Computed values

| formula | theory | remark | log10 of an upper bound on the high-pressure rate constant in s⁻¹ (200 °C) | log10 of an upper bound on the high-pressure rate constant in s⁻¹ (300 °C) | log10 of an upper bound on the high-pressure rate constant in s⁻¹ (400 °C) |
|---|---|---|---|---|---|
| gas-phase reaction Ru(PF3)3 → Ru(PF3)2 + PF3 | a collision-limit estimate on CCSD(T)//PBE0-D3(BJ) | not checked against measurements; a ground state's spin is unsure | 1.6 | 4.6 | 6.7 |